DFT results

[HSE12s] Li2BaSrBi2 (space group P-3m1), (11-20) surface, 4.9 Å film: electron affinity χ = 2.4 eV
[HSE06] LiAuH2 (space group R-3m), (11-20) surface, 14.1 Å film (remark: doubtful: the k-points may have missed a band edge, or a crossing of bands): calculated minimum vertical band gap = 1.695 eV
[vdW-DF2] monoclinic Ru2O5 (space group C2/c): D(E) averaged from about 0.4 eV below to about 0.4 eV above E_F = 0.649 states/eV per atom
[r²SCAN] monoclinic Ni3Se4O10Cl2 (space group C2/m), neutral V_O (site 1 of 3), 38-atom supercell (remark: not the ground state): net spin magnetic moment per cell = 12 μB, largest on-site spin moment = 1.675 μB
[r²SCAN] Mg2Sc4SnSi3 (space group Amm2): D(E) averaged from about 0.4 eV below to about 0.4 eV above E_F = 0.366 states/eV per atom, MgSc2Sn2–MgSc2Si2 mixing energy (P4/mbm endmembers as reference) = 25.80 meV per atom
[r2SCAN-L] hexagonal BaPdGa (space group P6_3/mmc), neutral V_Ba, 24-atom supercell: D(E) averaged from about 0.4 eV below to about 0.4 eV above E_F = 0.760 states/eV per atom
[vdW-DF-C09] monoclinic Sc3Rh7P4 (space group C2/m), neutral V_Rh (site 2 of 4), supercell size: 28 atoms, reference: pure elements (remark: doubtful: it includes the strain energy of another functional's geometry): E_f = 2.0 eV
[r2SCAN+SOC] Sc3Ru2Au (space group P4/mmm), neutral Sc vacancy (13-fold site), 24-atom cell: D(E) averaged from about 0.4 eV below to about 0.4 eV above E_F = 0.483 states/eV per atom
[GW (G₀W₀@r2SCAN)] Pb5SnS5Se (space group Pm), neutral S vacancy (site 3 of 5), 24-atom cell: calculated E_gap (HOMO-LUMO) = 0.221 eV
[vdW-DF3-opt2] orthorhombic IrGaGe2 (110) (space group Cmcm), 7.1 Å thick film: vacuum work function = 4.6 eV
[rMS-RPBEl] hexagonal VSi2 (11-20), 5.3 Å thick film (remark: doubtful: it includes the strain energy of another functional's geometry): γ_surf = 2.3 J m⁻²
[PBEsol] tetragonal MgTi2Nb (110) (space group P4/mmm), 4.7 Å thick film: calculated electronic band gap = 0.0 eV